Computed values

AlMoTi₂N₂ [Imm2], P = 4 GPa by r²SCAN -> frequency of the lowest Γ-point optical mode (negative values denote imaginary frequencies) 142.2 cm⁻¹
Cu₃Pt [R3̄m], fixed PtNi₃ cell by GGA-PBEsol -> frequency of the lowest Γ-point optical mode (negative values denote imaginary frequencies) 75.24 cm⁻¹